With r2SCAN, we obtain for the (11-20) surface of CsLuTe2 (P63/mmc) (8.8 Å film) an electron affinity of 2.27 eV. Calculations on the (110) surface of MnIr4 (I4/m) (8.5 Å film) with PBEsol+SOC (remark: not the ground state) yield a calculated band gap of 0.00 eV. Calculations on Cd substituting for V in MgV2O5 (Cmcm) (12.5% Cd) with HSE06 yield a calculated gap between filled and empty levels of 1.420 eV, a net spin moment of the cell of 5 μB and a largest spin moment on one atom of 1.005 μB. With vdW-DF-cx, we obtain for a thin film exposing the (010) face of Hf3Pt2PdZnIn2 (~13 Å thick ({10-10} of the parent hexagonal lattice)) a density of states within about 0.2 eV of the Fermi level of 0.684 states/eV per atom. Calculations on a (11-20) slab of trigonal Mn6CN2 (P-31m) (slab thickness = 9.4 Å) with optPBE-vdW yield a density of states within about 0.2 eV of the Fermi level of 0.932 states/eV per atom, a spin polarisation near the Fermi level of 2.04 % and a largest spin moment on one atom of 2.988 μB. Calculations on a neutral Cu monovacancy in cubic NbRhCu4 (F-43m) (24-site supercell, all Δμ = 0 relative to the elemental phases) with PBEsol yield a formation energy of 0.94 eV. With r2SCAN, we obtain for I at the Se position (next to 3 Cr and 1 Cu) in cubic CuCr4AlSe8 (F-43m) (doped with 6.25% iodine) (remark: doubtful: the moment doesn't fit the electron count, so bands are partly filled on this k-mesh) a net spin moment of the cell of 24.89 μB and a largest spin moment on one atom of 3.319 μB. Calculations on L21 TmAg2In with HSE06 yield a density of states within about 0.2 eV of the Fermi level of 2.094 states/eV per atom, a spin polarisation near the Fermi level of -84.92 % and a largest spin moment on one atom of 1.637 μB. Calculations on Se at the Zn position in zinc silicate-II (1/12 substitution) with PBEsol yield a calculated widest gap near the Fermi level of 1.436 eV and a calculated gap between filled and empty levels of 1.436 eV. As measured, undoped Zn2SiO4 (willemite, R-3) has a band gap of 5.4 eV. With r2SCAN, we obtain for a neutral Sr monovacancy in orthorhombic SrCa3Ag4 (Pmm2) (32-atom simulation cell) a mean outward shift of the defect site's first shell of neighbours of -0.034 Å and a largest shift of a host atom of 0.097 Å. With WC, we obtain for a (101) slab of tetragonal Cs2Ga3 (I4/mmm) (slab thickness = 5.8 Å) an ionization potential of 1.54 eV. With PBEsol, we obtain for Tl2HgSiSe4 (I-42m) a calculated band gap of 0.64 eV. Calculations on a neutral Mg vacancy in BaMgPF (P4/nmm) (64-atom cell) with r2SCAN yield a calculated widest gap near the Fermi level of 1.896 eV and a calculated gap between filled and empty levels of 0.000 eV. Calculations on a neutral Ga self-interstitial in tetragonal In12GaSn3 (P4/mmm) (32-atom simulation cell) with TM yield a density of states within about 0.4 eV of the Fermi level of 0.503 states/eV per atom. Calculations on the (11-20) surface of La4Te3S (R-3m) (10.9 Å film) with PET-OMat-S (machine-learned potential) yield a surface energy of 0.70 J/m². With r2SCAN, we obtain for tetragonal Ag5Al2 (I4/mmm) a density of states within about 0.2 eV of the Fermi level of 0.246 states/eV per atom. Calculations on CuRu4Ni3 (P2/m) with HSE12 yield a volume of 12.1 Å³ per atom. With HSE06, we obtain for the (001) surface of Ni8Sn2Sb (Immm) (5.5 Å film) (remark: doubtful) a work function of 4.58 eV. Calculations on Co at the Ni position in cubic Ta3Ni (Pm-3n) (1/8 substitution) with optPBE-vdW yield a substitution energy of -0.10 eV. With HSE06, we obtain for a thin film exposing the (010) face of Ti2Nb2In (film thickness ~11 Å, plane indexed on the ordered lattice, Ga replacing the outermost In atoms) a calculated band gap of 0.00 eV. With MS-PBEl, we obtain for the (101) surface of YbPb (P4/mmm) (8.3 Å film) a work function of 3.45 eV. With r2SCAN+D3(BJ), we obtain for a freestanding sheet of monoclinic AsSeCl (C2/m) (1 monolayer) an electron affinity of 4.89 eV. Calculations on Si at the Al position in cubic MgZrRhAl (F-43m) (1/8 substitution) with r2SCAN yield a lattice constant a of 6.423 Å, a mean distance from the doped site to its 8 nearest neighbours of 2.757 Å and a change in volume per atom of -0.329 %. Calculations on a neutral Ag-on-Au antisite defect (10-fold site) in monoclinic Au7Ag2In2 (C2/m) (33-atom simulation cell) with HISS yield a density of states within about 0.4 eV of the Fermi level of 0.258 states/eV per atom.